First-principles data

| formula | space group | functional | result | measured |
|---|---|---|---|---|
| SrMn(PO4)2 | C2/m | r2SCAN+U | electron effective mass m* 18.00 m₀ | - |
| C2H8Cl2N4NiS2 | Cc | r2SCAN+rVV10 | energy above hull (E_hull) 126 meV per atom; cohesive energy of the solid 3.92 eV atom⁻¹; ρ 2.00 g/cm³ | - |
| orthorhombic BaLaPd10 | Pmmm | r2SCAN | electric field gradient Vzz at Ba 6.95 ×10²¹ V/m²; barium electric field gradient (EFG) asymmetry parameter 0.18; modulus of the barium nuclear quadrupole coupling e²Qq/h 39.7 MHz; highest zero-field quadrupole resonance frequency of the Ba nuclei 19.9 MHz; electric field gradient Vzz at La 10.2 ×10²¹ V/m²; lanthanum electric field gradient (EFG) asymmetry parameter 0.02 | - |
| BaIr2AsP | I4mm | r2SCAN | modulus of the arsenic nuclear quadrupole coupling e²Qq/h 38.5 MHz; highest zero-field quadrupole resonance frequency of the As nuclei 19.3 MHz; electric field gradient Vzz at P -3.63 ×10²¹ V/m²; phosphorus electric field gradient (EFG) asymmetry parameter 0.00 | - |
| monoclinic Br4CrLi | P2/m | r2SCAN+U+rVV10 shifted to the HSE06 gap | RI (long-wavelength limit) 2.09; ε_inf 4.37; real part of the complex refractive index at 589 nm 2.22; static electronic birefringence 0.064; birefringence Δn at 589 nm 0.071; direct absorption onset at α = 1 μm⁻¹ 2.84 eV | - |
| hexagonal AmCl3 | P6_3/m | r2SCAN | shear modulus μ 20.2 GPa; E 51.7 GPa; Poisson ratio (ν) 0.28; ρ 5.73 g/cm³; bulk modulus under hydrostatic loading 37.6 GPa; universal anisotropy 0.66 | density = 5.78 g/cm³ (hexagonal, 293 K) |
| orthorhombic BaO3 | Aea2 | r2SCAN | energy separation between the two highest valence bands 0.46 eV | - |
| monoclinic C8H15B9O2Ru | P2_1 | r2SCAN+rVV10 | electric field gradient Vzz at Ru -8.75 ×10²¹ V/m²; ruthenium electric field gradient (EFG) asymmetry parameter 0.68; modulus of the ruthenium nuclear quadrupole coupling e²Qq/h 97.4 MHz; highest zero-field quadrupole resonance frequency of the Ru nuclei 27.2 MHz | - |
| tetragonal CaGa2Ir2 | I4/mmm | r2SCAN | electric field gradient Vzz at Ca -3.42 ×10²¹ V/m²; calcium electric field gradient (EFG) asymmetry parameter 0.00; modulus of the calcium nuclear quadrupole coupling e²Qq/h 3.37 MHz; highest zero-field quadrupole resonance frequency of the Ca nuclei 0.723 MHz; electric field gradient Vzz at Ga 2.01 ×10²¹ V/m²; gallium electric field gradient (EFG) asymmetry parameter 0.00 | - |
| tetragonal BCoRh2Y | P4/mmm | r2SCAN | ΔHf -0.63 eV atom⁻¹ | - |
| monoclinic BiS3SnTl | P2_1/m | r2SCAN+rVV10 | electron effective mass m* 0.23 m₀ | - |
| triclinic (NH4)4(H6TeO6)2(P4O12)·2H2O | P-1 | r2SCAN+rVV10 | distance between the nearest hydrogen and oxygen atoms 0.98 angstrom; distance between the nearest nitrogen and hydrogen atoms 1.03 angstrom; distance between the nearest phosphorus and oxygen atoms 1.48 angstrom; distance between the nearest tellurium and oxygen atoms 1.91 angstrom | - |
| monoclinic Ca2NiO6Rh | C2/m | r2SCAN+U shifted to the HSE06 gap | refractive index along the b axis at 589 nm 2.58; refractive index na at 589 nm 2.89; index of refraction at 589 nm for light polarized perpendicular to the ab-plane 3.18 | - |
| C8H5FO4 | P21/m | r2SCAN+rVV10 | elastic stiffness C44 0.9 GPa; elastic stiffness C55 8.0 GPa; elastic stiffness C66 2.4 GPa; elastic stiffness C15 0.6 GPa; elastic stiffness C25 -2.4 GPa; elastic stiffness C35 -4.6 GPa | - |
| rhombohedral MgO6PdSr3 | R-3c | GW (G0W0 from r2SCAN) | theoretical direct band gap 4.44 eV; VBM quasiparticle weight Z 0.75; quasiparticle renormalization factor Z at the CBM 0.76; theoretical band gap including spin-orbit coupling 4.42 eV; theoretical Eg^dir (with SOC) 4.42 eV | - |
| orthorhombic Ag2Cl2HgS | Cmc2_1 | r2SCAN + spin-orbit coupling | spin splitting of the valence band 5 meV; SOC-induced conduction-band spin splitting 0.00 meV | - |